Computed values

elemental silicon, defect pair of a substitutional S atom and a substitutional S atom, ground-state configuration in each charge state | HSE06 (remark: a charge isn't stable at this strain) | transition level above the valence band top at +2% biaxial strain in the (001) plane in the most favourable orientation (+1/0) 0.820 eV